rock-salt TiC [Fm-3m] by DFT-PBE => heat of formation -0.83 eV per atom; vs experiment: formation enthalpy -184.1 kJ/mol (NaCl type, 298 K)
HgIn$_{2}$S$_{4}$ thiospinel by MS2 => heat of formation -0.49 eV per atom